{"compound": "chalcopyrite BeCN2", "system": "compare: structure", "method": "LDA against the same structure relaxed again", "energy in LDA above the lower structure in its try's report [meV per atom]": 56}
{"compound": "YPt", "space_group": "Cmcm", "system": "compare: structure", "method": "LDA against the same structure relaxed again", "energy in LDA above the lower structure in its try's report [meV per atom]": 12}